First-principles data

compound & symmetry & system & functional & remark & mean electron effective mass [m_e] & lab value \\
\hline
WMo3S4Se4 & Cm & +1.5% uniaxial strain along [001] & GFN1-xTB (tight binding) & - & 0.88 & - \\
MgCdHgSe3 & P3m1 & - & r2SCAN+SOC & - & 0.08 & - \\
SiC & P3m1 & at 3 GPa & RPBE & - & 0.35 & SiC (phase not stated) at ambient pressure: electron mass = 0.6 m_e \\
HfGe2SiO8 & Pmmm & +0.5% uniaxial strain along [001] & DFT-LDA & - & 0.34 & - \\
In$_{5}$BP$_{6}$ & Cm & - & DFT (PBEsol) & - & 0.08 & - \\
PbMnTi$_{2}$O$_{6}$ & P4/mmm & - & DFT (PBEsol) & doubtful & 0.63 & - \\
hexagonal BN & - & +3% axial strain in the [0001] direction & GLLB-SC & - & 0.73 & - \\
GaAl$_{3}$O$_{6}$ & R$\bar{3}$ & +2% strain along [11$\bar{2}$0], no Poisson relaxation & DFT (PBEsol) & - & 0.34 & - \\
S & P3$_{2}$21 & at 3 GPa & PBE+D3(BJ) & - & 0.94 & - \\
ZrSSe & - & free-standing 2D crystal, -0.8% equibiaxial in-plane strain & vdW-DF-C09 & - & 0.37 & - \\
LiBiTeO$_{6}$ & Imma & +1% equibiaxial strain in (001) & DFT (PBEsol) & doubtful: the gap is so narrow that the bands may be inverted & 0.39 & - \\
Zr$_{4}$S$_{5}$Se$_{3}$ & - & free-standing 2D crystal, +1.6% equibiaxial in-plane strain & r2SCAN meta-GGA & doubtful & 0.50 & - \\
Zn2As2O7 & C2/m & +2.4% biaxial strain in the (010) plane, other dimensions held & PBE+D3(BJ) & - & 0.26 & - \\
hexagonal GeO$_{2}$ & - & +3% equibiaxial strain in (0001), other strain components zero & LAK & - & 0.40 & - \\
Ag$_{2}$SnCSiO$_{7}$ & P2$_{1}$/m & - & DFT (PBE) & - & 0.44 & - \\
spinel Sn$_{3}$N$_{4}$ & - & at 9 GPa & DFT (PBEsol) & - & 0.13 & - \\
Pb2ZrTiO6 & P4/mmm & - & LAK & doubtful & 0.84 & - \\
alpha-NaAlO$_{2}$ & - & -1.2% equibiaxial strain in (0001) & DFT (PBEsol) & - & 0.39 & - \\
TiSiC$_{2}$ & P3m1 & +1.2% equibiaxial strain in (0001) & DFT (PBE) & doubtful & 0.29 & - \\
CaPbSn$_{2}$O$_{6}$ & Pmm2 & - & WC & - & 0.24 & - \\
RbMg2AsSe & I-4m2 & - & DFT (PBEsol) & - & 0.14 & - \\
LiNbO$_{2}$ & P6$_{3}$/mmc & - & DFT (PBE) & doubtful & 1.79 & - \\
ScGaAl$_{2}$O$_{6}$ & Cm & - & DFT (PBEsol) & - & 0.39 & - \\
SnPtS$_{4}$ & P2/m & - & GLLB-SC & - & 0.49 & - \\